Computed values

tetragonal Ni3Pt4Cu (P4/mmm, tetragonal) | SevenNet-l3i5 (machine-learned potential) | bulk modulus: 201 GPa
triclinic diniobium pentoxide (P-1, triclinic), at 4 gigapascals | G0W0+BSE | binding energy of the lowest direct exciton: 0.530 eV | energy of the lowest bright exciton: 4.216 eV | refractive index at 589 nm with excitons: 2.360 [measured: Nb2O5 (B, C2/c) at ambient pressure: refractive index 2.64 (at 632.8 nm)]
C10H24P2O4 (C2/m), +2% uniaxial strain along [001] | r2SCAN+D3(BJ) | energy relative to the unstrained cell: 0.060 meV/atom | uniaxial stress, positive in tension: -0.074 GPa
trigonal cuprous hexafluoroantimonate (P3m1, trigonal) | DFT-PBEsol | magnetic moment: 0.08 μB/atom
tetragonal EuAgTeF (P4/nmm, tetragonal) | DFT-PBEsol | formation energy: -1.89 eV/atom
rhombohedral MoNi3Ag4 (R3m, rhombohedral) | PET-OMat-S (machine-learned potential) | lowest optical phonon at the zone centre (negative if imaginary): 35.62 cm⁻¹
chalcopyrite AgGaSe2 (I-42d), +1.5% shear strain between [110] and [001] | DFT-HSE06 | electron effective mass: 0.12 m_e
RuNi2Si4 (R-3m) | SG4 | density of states within about 0.2 eV of the Fermi level: 0.462 states/eV per atom